DFT results

r2SCAN+rVV10 run on ordered Sn₀.₁₂₅Ge₀.₇₅Si₀.₁₂₅ in P4̄2m, no. 111 finished: cell volume per atom = 23.6 Å3/atom
r²SCAN run on CuTi15C6N10 in Im-3m, no spin finished: density ρ = 5.31 g/cm^3, cohesion energy = 6.67 eV per atom, density of states at the Fermi energy = 0.419 per eV per atom
HSE run on Al₃SbBr₆ in P2₁, no. 4 finished: computed lowest direct bandgap = 4.25 eV
r²SCAN run on Ni4Pt3 in R-3m finished: modulus of elasticity in shear = 94 GPa, Young's modulus (Y) = 248 GPa
r2SCAN+rVV10 run on Cs₁₂Ag₅BiCuTa₅Te₂₀Se₄ in F222, no. 22 finished: modulus of elasticity in shear = 5 GPa, Young's modulus (Y) = 15 GPa
r2SCAN+U run on Ni₂Al₂O₂(AsO₃)(AsO₄) in P2₁/m, no. 11 finished: density ρ = 4.58 g/cm^3, E_hull (compound itself excluded from the hull) = 81 meV/atom
HSE run on TaNb₃Fe₄Ru₄Al₄ in P4̄3m, no. 215 finished: computed band gap = 0.78 eV
r2SCAN+U run on MnTi₂O₆ in Pbcn, no. 60 (remark: the magnetic order is undecided) finished: magnetization M = 0.33 μ_B/atom